{"compound": "calcium cadmium phosphide CaCd2P2", "space_group": "P-3m1", "method": "DFT-PBE", "magnetic moment per atom [Bohr magnetons per atom]": 0.0}